Computed values

At the r2SCAN+rVV10 level, GaGeTe(0001) [R-3m] grown on CdS(111)A [F-43m] shows a W_sep of 0.366 J m⁻², a shortest interatomic distance across the interface of 3.20 Å and an interface dipole of -0.566 eV.